{"compound": "gas-phase reaction SiCl3(OSiH3) → SiCl2(OSiH3) + Cl", "method": "a collision-limit estimate on ωB97M-V//PBE0-D3(BJ)", "remark": "not checked against measurements", "log10 of an upper bound on the high-pressure rate constant in s⁻¹ (200 °C)": -35.0, "log10 of an upper bound on the high-pressure rate constant in s⁻¹ (300 °C)": -25.8, "log10 of an upper bound on the high-pressure rate constant in s⁻¹ (400 °C)": -19.4}
{"compound": "gas-phase reaction ZrI(OMe)3 → Zr(OMe)3 + I", "method": "a collision-limit estimate on PBE0-D3(BJ)", "remark": "not checked against measurements", "log10 of an upper bound on the high-pressure rate constant in s⁻¹ (200 °C)": -21.6, "log10 of an upper bound on the high-pressure rate constant in s⁻¹ (300 °C)": -14.7, "log10 of an upper bound on the high-pressure rate constant in s⁻¹ (400 °C)": -9.9}
{"compound": "the gas-phase reaction Ta(O)Et3 → Ta(O)Et2 + Et", "method": "a collision-limit estimate on ωB97M(2)//PBE0-D3(BJ)", "remark": "not checked against measurements", "log10 of an upper bound on the high-pressure rate constant in s⁻¹ (200 °C)": -15.3, "log10 of an upper bound on the high-pressure rate constant in s⁻¹ (300 °C)": -9.3, "log10 of an upper bound on the high-pressure rate constant in s⁻¹ (400 °C)": -5.0}
{"compound": "gas-phase reaction HfCl2(NMe2)2 → HfCl2(NMe2) + NMe2", "method": "a collision-limit estimate on ωB97M-V//PBE0-D3(BJ)", "remark": "not checked against measurements", "log10 of an upper bound on the high-pressure rate constant in s⁻¹ (200 °C)": -24.3, "log10 of an upper bound on the high-pressure rate constant in s⁻¹ (300 °C)": -16.7, "log10 of an upper bound on the high-pressure rate constant in s⁻¹ (400 °C)": -11.4}
{"compound": "gas-phase reaction SiI2 → SiI + I", "method": "a collision-limit estimate on CCSD(T)//PBE0-D3(BJ)", "remark": "not checked against measurements", "log10 of an upper bound on the high-pressure rate constant in s⁻¹ (200 °C)": -13.7, "log10 of an upper bound on the high-pressure rate constant in s⁻¹ (300 °C)": -8.5, "log10 of an upper bound on the high-pressure rate constant in s⁻¹ (400 °C)": -4.9}
{"compound": "gas-phase reaction Se(NEt2)2 → Se(NEt2) + NEt2", "method": "a collision-limit estimate on ωB97M-V//PBE0-D3(BJ)", "remark": "not checked against measurements", "log10 of an upper bound on the high-pressure rate constant in s⁻¹ (200 °C)": 1.8, "log10 of an upper bound on the high-pressure rate constant in s⁻¹ (300 °C)": 5.0, "log10 of an upper bound on the high-pressure rate constant in s⁻¹ (400 °C)": 7.3}
{"compound": "the gas-phase reaction TiF2Cl2 → TiFCl2 + F", "method": "a collision-limit estimate on ωB97M-V//PBE0-D3(BJ)", "remark": "not checked against measurements", "log10 of an upper bound on the high-pressure rate constant in s⁻¹ (200 °C)": -39.5, "log10 of an upper bound on the high-pressure rate constant in s⁻¹ (300 °C)": -29.6, "log10 of an upper bound on the high-pressure rate constant in s⁻¹ (400 °C)": -22.6}
{"compound": "the gas-phase reaction Ge(NCO)4 → Ge(NCO)3 + NCO", "method": "a collision-limit estimate on PBE0-D3(BJ)", "remark": "not checked against measurements", "log10 of an upper bound on the high-pressure rate constant in s⁻¹ (200 °C)": -23.5, "log10 of an upper bound on the high-pressure rate constant in s⁻¹ (300 °C)": -15.9, "log10 of an upper bound on the high-pressure rate constant in s⁻¹ (400 °C)": -10.6}
{"compound": "gas-phase reaction Si(OMe)3(OSiMe3) → Si(OMe)3 + OSiMe3", "method": "a collision-limit estimate on PBE0-D3(BJ)", "remark": "not checked against measurements", "log10 of an upper bound on the high-pressure rate constant in s⁻¹ (200 °C)": -43.2, "log10 of an upper bound on the high-pressure rate constant in s⁻¹ (300 °C)": -32.1, "log10 of an upper bound on the high-pressure rate constant in s⁻¹ (400 °C)": -24.3}
{"compound": "gas-phase reaction Al(nPr)3 → Al(nPr)2 + nPr", "method": "a collision-limit estimate on PBE0-D3(BJ)", "remark": "not checked against measurements", "log10 of an upper bound on the high-pressure rate constant in s⁻¹ (200 °C)": -13.1, "log10 of an upper bound on the high-pressure rate constant in s⁻¹ (300 °C)": -7.1, "log10 of an upper bound on the high-pressure rate constant in s⁻¹ (400 °C)": -2.9}
{"compound": "gas-phase reaction [BH2Br]2 → 2 BH2Br", "method": "a collision-limit estimate on CCSD(T)//PBE0-D3(BJ)", "remark": "not checked against measurements", "log10 of an upper bound on the high-pressure rate constant in s⁻¹ (200 °C)": 8.6, "log10 of an upper bound on the high-pressure rate constant in s⁻¹ (300 °C)": 10.3, "log10 of an upper bound on the high-pressure rate constant in s⁻¹ (400 °C)": 11.5}
{"compound": "gas-phase reaction IrCp(vtms)(CO) → IrCp(CO) + SiMe3(vinyl)", "system": "vtms: vinyltrimethylsilane", "method": "a collision-limit estimate on PBE0-D3(BJ)", "remark": "not checked against measurements; a ground state's spin is unsure", "log10 of an upper bound on the high-pressure rate constant in s⁻¹ (200 °C)": -7.8, "log10 of an upper bound on the high-pressure rate constant in s⁻¹ (300 °C)": -2.8, "log10 of an upper bound on the high-pressure rate constant in s⁻¹ (400 °C)": 0.8}
{"compound": "gas-phase reaction Pd(Me-amd)2 → Pd(Me-amd) + Me-amd", "system": "Me-amd: N,N'-dimethylacetamidinato", "method": "a collision-limit estimate on PBE0-D3(BJ)", "remark": "not checked against measurements", "log10 of an upper bound on the high-pressure rate constant in s⁻¹ (200 °C)": -14.4, "log10 of an upper bound on the high-pressure rate constant in s⁻¹ (300 °C)": -8.1, "log10 of an upper bound on the high-pressure rate constant in s⁻¹ (400 °C)": -3.6}
{"compound": "gas-phase reaction InCpCl2 → InCpCl + Cl", "method": "a collision-limit estimate on ωB97M-V//PBE0-D3(BJ)", "remark": "not checked against measurements", "log10 of an upper bound on the high-pressure rate constant in s⁻¹ (200 °C)": -23.0, "log10 of an upper bound on the high-pressure rate constant in s⁻¹ (300 °C)": -16.0, "log10 of an upper bound on the high-pressure rate constant in s⁻¹ (400 °C)": -11.0}
{"compound": "gas-phase reaction Co(SiCl3)(CO)4 → Co(CO)4 + SiCl3", "method": "a collision-limit estimate on ωB97M(2)//PBE0-D3(BJ)", "remark": "not checked against measurements; far from the other functionals", "log10 of an upper bound on the high-pressure rate constant in s⁻¹ (200 °C)": -17.3, "log10 of an upper bound on the high-pressure rate constant in s⁻¹ (300 °C)": -10.7, "log10 of an upper bound on the high-pressure rate constant in s⁻¹ (400 °C)": -6.0}
{"compound": "gas-phase reaction TiMe(OMe)3 → Ti(OMe)3 + Me", "method": "a collision-limit estimate on r2SCAN-D4//PBE0-D3(BJ)", "remark": "not checked against measurements", "log10 of an upper bound on the high-pressure rate constant in s⁻¹ (200 °C)": -6.5, "log10 of an upper bound on the high-pressure rate constant in s⁻¹ (300 °C)": -1.9, "log10 of an upper bound on the high-pressure rate constant in s⁻¹ (400 °C)": 1.3}
{"compound": "gas-phase reaction B(NMe2)(OiPr)2 → B(NMe2)(OiPr) + OiPr", "method": "a collision-limit estimate on CCSD(T)//PBE0-D3(BJ)", "remark": "not checked against measurements", "log10 of an upper bound on the high-pressure rate constant in s⁻¹ (200 °C)": -38.5, "log10 of an upper bound on the high-pressure rate constant in s⁻¹ (300 °C)": -28.1, "log10 of an upper bound on the high-pressure rate constant in s⁻¹ (400 °C)": -20.7}
{"compound": "gas-phase reaction ZnMe(OCH2CF3) → ZnMe + OCH2CF3", "method": "a collision-limit estimate on CCSD(T)//PBE0-D3(BJ)", "remark": "not checked against measurements", "log10 of an upper bound on the high-pressure rate constant in s⁻¹ (200 °C)": -27.1, "log10 of an upper bound on the high-pressure rate constant in s⁻¹ (300 °C)": -19.2, "log10 of an upper bound on the high-pressure rate constant in s⁻¹ (400 °C)": -13.6}
{"compound": "the gas-phase reaction GaBr3(NH2Me) → GaBr3 + MeNH2", "method": "a collision-limit estimate on ωB97M-V//PBE0-D3(BJ)", "remark": "not checked against measurements", "log10 of an upper bound on the high-pressure rate constant in s⁻¹ (200 °C)": 2.8, "log10 of an upper bound on the high-pressure rate constant in s⁻¹ (300 °C)": 5.5, "log10 of an upper bound on the high-pressure rate constant in s⁻¹ (400 °C)": 7.4}
{"compound": "the gas-phase reaction Bi(NHMe)3 → Bi(NHMe)2 + NHMe", "method": "a collision-limit estimate on ωB97M(2)//PBE0-D3(BJ)", "remark": "not checked against measurements", "log10 of an upper bound on the high-pressure rate constant in s⁻¹ (200 °C)": -5.1, "log10 of an upper bound on the high-pressure rate constant in s⁻¹ (300 °C)": -0.8, "log10 of an upper bound on the high-pressure rate constant in s⁻¹ (400 °C)": 2.1}
{"compound": "gas-phase reaction SiH3(NEtMe) → SiH2(NEtMe) + H", "method": "a collision-limit estimate on CCSD(T)//PBE0-D3(BJ)", "remark": "not checked against measurements", "log10 of an upper bound on the high-pressure rate constant in s⁻¹ (200 °C)": -24.4, "log10 of an upper bound on the high-pressure rate constant in s⁻¹ (300 °C)": -17.2, "log10 of an upper bound on the high-pressure rate constant in s⁻¹ (400 °C)": -12.2}
{"compound": "gas-phase reaction CoCp(CO)(PEt3) → CoCp(PEt3) + CO", "method": "a collision-limit estimate on PBE0-D3(BJ)", "remark": "not checked against measurements; the functionals disagree widely", "log10 of an upper bound on the high-pressure rate constant in s⁻¹ (200 °C)": 3.8, "log10 of an upper bound on the high-pressure rate constant in s⁻¹ (300 °C)": 6.6, "log10 of an upper bound on the high-pressure rate constant in s⁻¹ (400 °C)": 8.5}
{"compound": "gas-phase reaction TeMe(NCO) → TeMe + NCO", "method": "a collision-limit estimate on ωB97M(2)//PBE0-D3(BJ)", "remark": "not checked against measurements; spin-orbit coupling is treated only roughly", "log10 of an upper bound on the high-pressure rate constant in s⁻¹ (200 °C)": -10.8, "log10 of an upper bound on the high-pressure rate constant in s⁻¹ (300 °C)": -5.9, "log10 of an upper bound on the high-pressure rate constant in s⁻¹ (400 °C)": -2.4}
{"compound": "the gas-phase reaction SeH → Se + H", "method": "a collision-limit estimate on r2SCAN-D4//PBE0-D3(BJ)", "remark": "not checked against measurements", "log10 of an upper bound on the high-pressure rate constant in s⁻¹ (200 °C)": -19.9, "log10 of an upper bound on the high-pressure rate constant in s⁻¹ (300 °C)": -13.8, "log10 of an upper bound on the high-pressure rate constant in s⁻¹ (400 °C)": -9.4}